Simulation summary

* amorphous In-Zn-O with In:Zn = 2:1, O atom (bonded to 3 In and 1 Zn; 3.90 Å from the defect) at an O vacancy holding one H (charge +1; as H on metal; the missing O was bonded to 4 In; nearest metals In at 2.1 Å, In at 2.2 Å, In at 2.4 Å, In at 2.8 Å and Zn at 3.7 Å): DFT (r2SCAN) (remark: such values missed their lab check; a learned potential made the glass; the structure isn't a minimum in HSE06; the sign means little, as η is near 1) quadrupole coupling C_Q of ¹⁷O -3.22 MHz, field-gradient asymmetry η 0.98
* adsorbate-free (100) surface of Si0.5Ge0.5 with p(2×2)-ordered tilted dimers, O atom (bonded to O, and to Ge of the surface) of intact adsorbed O2, coverage 0.82 × 10¹⁴ cm⁻²: r²SCAN ΔSCF on r²SCAN+rVV10 geometries (remark: one random arrangement of the alloy; at best metastable, as a reacted form is lower; less sure, as electrons probably drifted into a level that the hole pulls down) core-level O 1s binding energy (from the vacuum level of the adsorbate-free surface, calibrated to one measured line) 535.96 eV
* the reaction Ir(cyclo[C(CHCH3)CHCHCHCH])(cod)* → Ir(cod)* + cyclo[C(CHCH3)CHCHCHCH]* on Ir(211), cod: 1,5-cyclooctadiene: harmonic transition-state theory on r²SCAN+rVV10//rev-vdW-DF2 (remark: the same calculation in rev-vdW-DF2 missed its lab check on barriers) log10 of the backward rate constant in s⁻¹ (300 °C, per site at unit coverages) -3.1
* low-k OSG Si-C scission by OH⁻(aq) with N(CH3)4⁺(aq) (cluster model Si(OSiH3)2(OH)-CH3), with 3 extra water molecules treated explicitly, 1 mol L⁻¹ preassembled etchant, via an associative pathway: LC-ωPBE-D3(BJ)/SMD//B3LYP-D4 (remark: this method missed its lab check; B3LYP-D4 and ωB97M-V disagree, so the saddle may be misplaced) Gibbs energy barrier at 25 °C (largest rise from the reactants or any minimum reached first) 154.1 kJ/mol, log10 of the Eyring rate per bond in s⁻¹ (25 °C, 1 mol/L of preassociated etchant) -14.2
* surface obtained by adding 6.5 O atoms per nm² to bare Ru(10-10), recoil ejection of O from the surface, outermost O atom with 3 O-Ru bonds to the surface, recoil along the outward surface normal, 0.92 nm² cell, 0 K: RPBE on r²SCAN geometries (remark: the same calculation in r2SCAN missed its lab check on differences between elements' cohesive energies) frozen-atom removal energy (to take neutral O far away with every atom frozen) 5.16 eV
* amorphous In-Ga-O with In:Ga = 3:1, Ga atom (bonded to 4 O at 1.81 to 1.89 Å), quenched, defect-free, sample ID 8: r²SCAN with semicore states (remark: such values missed their lab check; a learned potential made the glass) quadrupole coupling C_Q of ⁷¹Ga -18.9 MHz
* W in Im-3m, solute In on the (110) surface, unreconstructed, with the step along [1-11], on the vicinal (5 4 -1) surface with terraces 11.6 Å wide, one In per 8.2 Å of step, relative to In in place of a top-layer W atom in the terrace's middle: DFT-PBEsol (remark: not checked against measurements) site energy (in place of a step-edge W atom) -0.25 eV, site energy (in place of a top-layer W atom at the step's foot) 1.46 eV, site energy (attached to the step as an adatom, with the extra W atom at the bulk's energy) -0.36 eV, site energy (as an adatom on the terrace, with the extra W atom at the bulk's energy) 0.40 eV
* clean InN(0001)-2×2 with In adatoms, neutral As atom on N's site, 1.30 nm² cell: r²SCAN+rVV10 (remark: this method missed its lab check) segregation energy from the sixth atomic layer to the second atomic layer (negative if favourable) -1.01 eV
* amorphous In-Zn-O with In:Zn = 1:5, Zn atom (bonded to 3 O; to 4 O without the defect; 2.25 Å from the defect) at an O vacancy (charge +2; the missing O was bonded to 4 Zn; nearest metals Zn at 2.0 Å, Zn at 2.1 Å, Zn at 2.3 Å, Zn at 2.5 Å and Zn at 3.3 Å): LAK on r²SCAN geometries (remark: such values missed their lab check; a learned potential made the glass; includes a lasting rearrangement of the glass) quadrupole coupling C_Q of ⁶⁷Zn 49.6 MHz
* a single Co adatom on two layers of pseudomorphic Ti on Ta(110): DFT-PBEsol (remark: not checked against measurements; functionals disagree on its spin; the added element's arrangement is assumed) hopping diffusion barrier in the easiest direction 0.302 eV, barrier for exchange with a surface atom 0.576 eV
* amorphous In-Ga-Zn-O (In:Ga:Zn = 1:2:1), O atom (bonded to 1 In, 1 Ga and 2 Zn; 3.92 Å from the defect) at interstitial H (charge -1; as H on metal; nearest metals Ga at 1.6 Å, Ga at 1.8 Å, Ga at 2.8 Å, In at 3.0 Å and Ga at 3.2 Å): HSE06 on r²SCAN geometries (remark: such values missed their lab check; a learned potential made the glass; usually not the lowest form at this charge) quadrupole coupling C_Q of ¹⁷O -2.56 MHz
* adsorbate-free Ge(001)-(2×1), reaction SiH3Cl(g) → SiH2Cl* + H* (dissociative adsorption; SiH2Cl goes to the Sn atom and H to the Ge atom) at neighbouring atoms of two dimers in one row (bare Ge and bare Sn), cell cross-section 2.56 nm² parallel to the surface: RPBE//r²SCAN+rVV10 (remark: not checked against measurements) adsorption energy before reaction (negative if bound) 0.28 eV, reaction energy (from the separated reactants to the product) -0.25 eV
* polar orthorhombic (Pca21) Hf0.5Zr0.5O2 with Ce on 6.25% of the cation sites, lattice-matched to the polar phase's (001) plane under +3% biaxial strain, own minimum-energy orientation, cation disorder from a single Hf15Zr15Ce2O64 SQS: HSE06 on r²SCAN+rVV10 geometries (remark: not checked against measurements) highest filled level relative to the polar Pca21 film's (aligned at the anions) -0.01 eV, lowest empty level relative to the polar Pca21 film's (aligned at the anions) 0.07 eV
* amorphous Ga-Zn-O with Ga:Zn = 2:1, O atom (neighbours Ga at 1.87 Å (which has 4 O), Ga at 1.90 Å (4 O), Ga at 1.91 Å (4 O); 2.51 Å from the defect) at an O vacancy (charge 0; the missing O was bonded to 2 Ga and 1 Zn; nearest metals Ga at 1.6 Å, Zn at 1.8 Å, Ga at 2.3 Å, Ga at 2.5 Å and Zn at 3.4 Å): r²SCAN with half a core hole (remark: such values missed their lab check; a learned potential made the glass) shift of the onset of the O K-edge absorption (relative to the same atom without the defect) 0.18 eV, shift of the centroid of the O K-edge absorption (relative to the same atom without the defect) -0.33 eV
* an intermediate of the gas-phase oxidative addition Pt(CH3)2 + PH3 → PtH(CH3)2(PH2), singlet, with both the old and the new bonds: ωB97X-D3(BJ) P-H distance (bond that the reaction breaks) 1.51 Å, P-H Mayer bond order (bond that the reaction breaks) 0.72, Pt-P distance (bond that the reaction forms) 2.27 Å, Pt-P Mayer bond order (bond that the reaction forms) 0.84, Pt-H distance (bond that the reaction forms) 1.91 Å, Pt-H Mayer bond order (bond that the reaction forms) 0.22
* Ni in Fm-3m, kink in the B step (close-packed, with a triangular microfacet) on the (111) surface, unreconstructed, from the vicinal (9 11 5) surface with kinks 6.1 Å apart and terraces 7.1 Å wide, mean over the Ni atoms with 11 neighbours within 2.94 Å: DFT-PBEsol outward displacement from the bulk site (normal to the vicinal surface) 0.04 Å, mean change in its bond lengths from the bulk -0.2 %, centre of its occupied d states (relative to the Fermi level) -2.03 eV, atomic magnetic moment 0.64 μB
* amorphous In-Ga-Zn-O (In:Ga:Zn = 4:1:1), O atom (bonded to 4 In; 3.44 Å from the defect) at an O vacancy with one H 4.2 Å away (charge -1; as H on metal; the missing O was bonded to 1 In and 2 Ga; the metals nearest to the vacant site are Zn at 1.7 Å, In at 1.8 Å, In at 2.3 Å, In at 2.4 Å and Ga at 3.5 Å): LAK on r²SCAN geometries (remark: such values missed their lab check; a learned potential made the glass; metals trap two of the electrons, and in HSE06 such forms are almost never as stable as charge +1) quadrupole coupling C_Q of ¹⁷O 0.68 MHz
* added Rh atom in a-La2O3, charge state +1, E_F at midgap, averaged over the lowest-energy site of each cell: DFT (r2SCAN) (remark: not checked against measurements; a learned potential made the glass; the glass settled further in some cells) solution energy (against bulk Rh) 1.01 eV, solution energy (against a free Rh atom) -4.39 eV
* α-cristobalite SiO2(101) with a single-silanol density of 4.9 nm⁻², band of the bend of OH bonded to Si (mixed with the Si-O stretch of OH bonded to Si; motion of the slab's own bonds; the lower in wavenumber of 2 such; 2 modes per cell) at the reacting site after the step La-O-H* + HfCl4 → La-O-HfCl3* + HCl (earlier: LaCp3 binds at O-H and loses Cp as CpH, then H2O replaces the grafted group's Cp with OH, releasing CpH (twice)), cell covering 1.6 square nanometres: r²SCAN+rVV10 (remark: such values missed their lab check in r2SCAN+rVV10; the product may have lower forms; less sure, as it couples to atoms that were held) harmonic wavenumber (intensity-weighted mean) 851 cm-1
* fluorinated anatase TiO2(101), with 5.2 terminal F and 5.2 bridging F per nm², after adsorbing 3.4 HF per nm², simulation cell with a 1.16 nm² cross-section parallel to the surface: r²SCAN+rVV10 (remark: a rebuilt layer, which a real surface needn't reach; from a provisional projection) mean ICOHP of the intact back bonds to F, O before the modification (surface Ti bonded to 1 F of the added atoms) -4.16 eV, mean ICOHP of the intact back bonds to F, O after the modification (surface Ti bonded to 1 F of the added atoms) -4.42 eV
* dissociative electron attachment to gas-phase Fe(OAc)3 yielding rearranged Fe(OAc)2⁻ and OAc: PBE0-D3(BJ)//ωB97X-D3(BJ) (remark: not checked against measurements) thermochemical threshold energy at 0 K 1.97 eV
* F diffusion toward the bulk at the Al-terminated NiAl(100) surface, starting at the energetically preferred surface site and ending at the preferred site in the first 2.15 Å below the surface, 1.5 F atoms/nm²: rev-vdW-DF2 (remark: not checked against measurements) overall barrier (without zero-point energy) 4.44 eV, zero-point correction to the barrier -0.01 eV, rate prefactor (300 °C) 6.1e+11 s⁻¹
* wurtzite GaN in P63mc, As on N's site, neutral: HSE06 (partly with r²SCAN force constants) + T-matrix (remark: not checked against measurements) lowest resonant phonon-scattering frequency (sharp or broad, from the scattering phase shifts) 3.5 THz
* [Fe(H2O)6]^3+ + C7H5O2^- <=> [Fe(C7H5O2)(H2O)5]^2+ + H2O (aqueous), ligand, in any protonation state: benzoate: LC-ωPBE-D3(BJ)/SMD//B3LYP-D4 with no outer waters (remark: the same calculation in ωB97M-V/SMD missed its lab check; the method's mean absolute error on like measurements is 10.4 log units) log10 of the binding constant at 25 °C 14.7
* alpha-Al2O3 in R-3c, O-Hf pair (O(i)–Hf(Al)), charge +2, spin 1/2, about C1 symmetry, nucleus: O with 1 O at 1.35 Å, 1 Al at 1.78 Å and 1 Hf at 2.45 Å, part of the defect and with the most spin: hybrid DFT (HSE06) (remark: the sign means little, as η is near 1) quadrupole coupling eQVzz/h of ¹⁷O -14.0 MHz, field-gradient asymmetry η 0.96
* rearranged form of amorphous InGaZnO4 with OH, recoil ejection of Ga(OH) from the surface, kick along the outward normal to the group Ga(OH) as a whole, which has 3 Ga-O bonds to the surface and whose Ga lies 2.48 Å below the highest atom, 1.16 nm² cell at 0 K, one trajectory after a recoil of 16.61 eV, the departing fragment being the kicked atoms with any ligands that hung on them, less any that have broken away: r²SCAN molecular dynamics (remark: may be off, as the trajectory didn't conserve energy well; a learned potential made the glass) magnetic moment within the departing fragment's atomic spheres (at 8.73 fs) 0.00 μB, magnetic moment within the departing fragment's atomic spheres (at 17.73 fs) 0.00 μB, magnetic moment within the departing fragment's atomic spheres (at 28.23 fs) 0.00 μB, magnetic moment within the departing fragment's atomic spheres (at 38.73 fs) 0.00 μB, magnetic moment within the departing fragment's atomic spheres (at 52.23 fs) 0.00 μB, magnetic moment within the departing fragment's atomic spheres (at 65.73 fs) 0.00 μB
* amorphous In-Ga-O with In:Ga = 1:5, O atom (bonded to 3 Ga; 2.83 Å from the defect) at interstitial H (charge -1; as H on metal; nearest metals Ga at 1.5 Å, In at 2.3 Å, Ga at 2.3 Å, Ga at 3.5 Å and Ga at 3.5 Å): LAK on r²SCAN geometries (remark: such values missed their lab check; a learned potential made the glass; usually not the lowest form at this charge; includes a lasting rearrangement of the glass) quadrupole coupling C_Q of ¹⁷O 4.66 MHz
* H interstitial in an electrode/dielectric/electrode stack of (010)-oriented monoclinic HfO2 between Mo(110), inside the monoclinic HfO2 film, 3.5 Å off the outer plane of electrode atoms at interface no. 1, 9.4×10¹³ defects per square centimeter: hybrid DFT (HSE06) (remark: one site in one model; the defect moves or rebonds away from this site) number of Bader electrons that the electrode gains from the defect -0.80, length of the H atom's shortest bond, to Hf 2.170 Å, Bader charge of the H atom -0.64 e
* Ge(100)-(2×1), with one H on each dimer atom, after replacing 6.3 H per nm² by Cl, reaction H(surface) + 1/2 Cl2(g) → Cl(surface) + 1/2 H2(g), 1.28 nm² cell: RPBE//r²SCAN+rVV10 (remark: r2SCAN+rVV10 missed its lab check on metals) mean reaction energy (from zero up to this coverage) -1.35 eV
* H3PO4-facilitated rupture of the Si–N linkage Si(NH2)2-NH by H2O in a cyclic Si(NH2)2NH(SiH2NH)3 cluster model of silicon nitride under aqueous conditions, 3 additional explicit H₂O, etchant at 1 mol L⁻¹, associative reaction path: ωB97M-V/C-PCM//B3LYP-D4 (remark: this method missed its lab check) Gibbs energy of the seventh transition state relative to the separated reactants (H transfer, 25 °C) 7.7 kJ/mol, Gibbs energy of the seventh intermediate relative to the separated reactants (adduct, 25 °C) -8.3 kJ/mol, Gibbs energy of the eighth transition state relative to the separated reactants (Si-N breaks, 25 °C) 0.5 kJ/mol, Gibbs energy of the product complex relative to the separated reactants (25 °C) -68.6 kJ/mol
* monoclinic HfO2 in P21/c, Sn on Hf's site next to Ti on Hf's site, charge -1, spin 1/2, about C1 symmetry, nucleus: O with 1 Hf at 2.01 Å, 1 Ti at 2.04 Å and 1 Sn at 2.08 Å, 2.04 Å from the atom with the most spin: DD-PBE0 on HSE06 geometries isotropic ¹⁷O hyperfine coupling a 4.57 MHz, axial ¹⁷O hyperfine coupling b (A∥ = a + 2b) -1.58 MHz, quadrupole coupling eQVzz/h of ¹⁷O 1.90 MHz, net spin on the atom (in its Voronoi cell) 0.013 electrons
* an O vacancy with added 2 F near the interface of amorphous La2O3 on amorphous SiO2, 0.5 Å into the amorphous La2O3 from interface 1: TASK (remark: one site in one model; the same calculation in HSE06 missed its lab check) transition level above valence band of amorphous La2O3 (0/-2) 3.44 eV